Calculated properties

C$_{15}$H$_{21}$BrO$_2$ (P2$_1$, no. 4)
functional: r2SCAN+rVV10
electron mass (along a): 1.4 m_e
electron mass (along b): 21 m_e